Calculated properties

| Compound | Case | Theory | Remark | I_IR per cell (E ⊥ surface) [km/mol] |
|---|---|---|---|---|
| alpha-cristobalite SiO₂ (101) surface carrying 4.9 × 10¹⁴ single silanols/cm² | band of the symmetric Si-C stretch of CH3 bonded to Si (mixed with the symmetric Si-O stretch of O bonded to two Si; one mode per cell) at the reacting site before the step O-SiMe3* + Sn(NMe2)4 → O-Sn(NMe2)3* + SiMe3(NMe2) (earlier: SiMe3(NMe2) binds at O-H and loses NMe2 as HNMe2), cell covering 1.6 square nanometres | PBEsol | not checked against measurements; less sure, as it couples to atoms that were held | 5.7 |